Simulation summary

formula, space group, case, functional, result
Y₂GaSbO₇, Imma, -, DD-r2SCANH with spin-orbit coupling, calculated VBM–CBM gap 5.49 eV
TaRhPt₂, Pmmn, -, DFT-PBE, heat of formation -0.70 eV/atom
V₂In₇C, R3̄m, -, DFT-r2SCAN, crystallographic density D_x 7.34 g/cm3; atomisation energy per atom 3.51 eV/atom; N(E_F) 0.46 per eV per atom
FeIr₄Zn₃, Im3̄m, -, DFT-r2SCAN, magnetization M 0.00 μB/atom
La2MnCrO6, C2/m, -, DFT-r2SCAN, effective mass of electrons 0.97 m_0
LiCdInS₂, R3m, -, DFT-r2SCAN, high-frequency dielectric constant 6.25; wavenumber of the softest optical phonon 42 cm^-1; highest Γ-point phonon frequency including LO–TO splitting 344 cm^-1; Li vibrational wavenumber (in phase with its own images) 230 cm^-1
anti-Ruddlesden-Popper Na₄OI₂, -, -, r2SCAN+rVV10, effective mass of electrons 0.30 m_0
ThSe₂Cl₂, C2/m, -, DFT-HSE06, calculated direct band gap 2.02 eV
RbVF₆, R3̄, -, DFT-HSE06, calculated VBM–CBM gap 5.16 eV
Zn₂Ge₂SbP₃, C2, -, DFT-HSE06, heat of formation -0.19 eV/atom
defect chalcopyrite zinc selenogallate, I4̄, -, DFT-r2SCAN, magnetization M 0.00 μB/atom
Cs₂VOF₅, I4mm, -, DFT-HSE06, calculated VBM–CBM gap 4.95 eV
LaHoO₂Te, I4mm, temperature: 300, Boltzmann equation in r2SCAN, "directionally averaged lattice thermal conductivity κ_L at room temperature from the r2SCAN phonon BTE 5.17 W/mK; r2SCAN phonon thermal conductivity κ_ph in the direction of poorest heat conduction at room temperature 1.99 W/mK; κ_ph anisotropy (most conductive over least conductive direction) at room temperature in r2SCAN 3.4; mean phonon Γ/ω (r2SCAN, 300 K) 1.8 %; off-diagonal share of the lattice thermal conductivity at room temperature from r2SCAN Boltzmann transport 3 %"
In₂Se₂S, R3m, -, optB86b-vdW, heat of formation -0.51 eV/atom
Os₂BeB, P6̄m2, -, DFT-r2SCAN, magnetization M 0.00 μB/atom
Li₅Sb₄, C2/m, -, r2SCAN+rVV10, volume 21.6 Å^3/atom
AuTh₂N₂, I4/mmm, -, DFT-r2SCAN, volume 20.9 Å^3/atom
KTaN₂, I4̄2d, -, "a calculation of effective masses (r2SCAN on HSE06's structure, without spin-orbit coupling)", magnitude of the exchange splitting of the valence band edge 0.00 eV
Sr₂CdZn₃P₄, Pm, -, DFT-r2SCAN, calculated direct band gap 1.07 eV
CaCd₂Ge₂, I4/mmm, -, "r2SCAN, from the optical spectrum", free-carrier plasma energy 4.61 eV
Na₃Sc(BO₃)₂, P2₁/c, -, GW (G0W0 from r2SCAN), calculated VBM–CBM gap 6.66 eV
CuZnTeI, R3m, -, r2SCAN with spin-orbit coupling, r2SCAN k-linear spin-splitting coefficient at the VBM 0.05 eV Å; valence-band-edge valley splitting calculated with r²SCAN 0.000 meV
LiCu₂NbS₄, P4̄2m, -, r2SCAN+rVV10, static k value 7.8
Mg₂RuZn, Fm3̄m, -, DFT-r2SCAN, magnetization M 0.00 μB/atom
LuPdCd, P6̄2m, "wavelength: 633, thickness: 10", "PBE, for the best-conducting or the mean polarisation", lowest plasmon energy ħω_p (highest-conductivity or averaged polarization) 11.19 eV
RaPdAs₂, Cmcm, -, r2SCAN+rVV10, volume 24.3 Å^3/atom
BaLaNi₃As₃O, P4/nmm, -, DFT-r2SCAN, "spin polarization of the current (negative for minority spin) 0.0 %; smallest principal plasma frequency 0.40 eV; maximum directional plasma frequency ω_p,max 4.90 eV; resistivity–MFP product 14.6 10⁻¹⁶ Ω m²; resistivity–mean free path product along the most favorable axis 9.8 10⁻¹⁶ Ω m²; v_F (rms) 4.64 10⁵ m/s"
GdH2, Fm-3m, -, DFT-r2SCAN, highest Γ-point phonon frequency without LO–TO splitting 1094 cm^-1; wavenumber of the softest optical phonon 889 cm^-1; H vibrational wavenumber (in phase with its own images) 994 cm^-1
MoAl₅, R3̄c, -, DFT-r2SCAN, "spin polarization of the current (negative for minority spin) 0.0 %; smallest principal plasma frequency 3.83 eV; maximum directional plasma frequency ω_p,max 4.11 eV; resistivity–MFP product 21.6 10⁻¹⁶ Ω m²; resistivity–mean free path product along the most favorable axis 19.9 10⁻¹⁶ Ω m²; ρ × λ (worst-case axis) 22.6 10⁻¹⁶ Ω m²"
PbLaLuS₄, Pnma, -, DFT-r2SCAN, clamped-ion permittivity ε_∞ computed with the r2SCAN functional 7.28
YbNiSiF, P4/nmm, -, DFT-r2SCAN, crystallographic density D_x 7.74 g/cm3; energy relative to competing phases 86 meV per atom; atomisation energy per atom 4.96 eV/atom; N(E_F) 0.55 per eV per atom
RbLiBe2F6, P1, -, DFT-HSE06, calculated VBM–CBM gap 10.01 eV